Formula & System & Functional & Remark & Result \\
\hline
Pca2_1 HfO2 (110) slab in vacuum (8 cation layers) & P ∥ c, 3 H2O(ads) per face, 36 Å² cell & one-shot HSE06 on r²SCAN+rVV10 orbitals and geometries & not checked against measurements; sensitive to the arrangement of H; the k-mesh can miss a band edge & electron affinity (EA) based on the bulk conduction band edge, averaged over the top and bottom surfaces 0.29 eV \\
Pca2_1 Hf0.5Zr0.5O2 (111) slab in vacuum (5 cation layers) & P along c, Hf and Zr ordered on alternate planes, F substituted for 2 O per 45 Å² on each face, 2 F per O removed & one-shot HSE06 on r²SCAN+rVV10 orbitals and geometries & not checked against measurements; the k-mesh can miss a band edge & depth of the bulk conduction band minimum below the vacuum level of the positive polar face 1.55 eV; E_vac − E_CBM(bulk) at the negative polar face 4.71 eV \\
vacuum-separated ZrO2 (100) slab containing 4 cation planes and constructed from the antipolar orthorhombic structure (space group Pbca) & indices in the a, b, c = 10.1, 5.3, 5.1 Å setting, adsorbate-free & one-shot HSE06 on r²SCAN+rVV10 orbitals and geometries & not checked against measurements; the k-mesh can miss a band edge & electron affinity (EA) based on the bulk conduction band edge, averaged over the top and bottom surfaces 2.92 eV \\